* cubic CoMn (space group Pm3̄m), +3% uniaxial strain parallel to [001]: DFT (LDA) volume per atom 11 Å³/atom
* tetragonal Al₄Au₃Ba₂As (space group P4̄m2): PET-MAD-S 1.6 (machine-learned potential) volume per atom 23 Å³/atom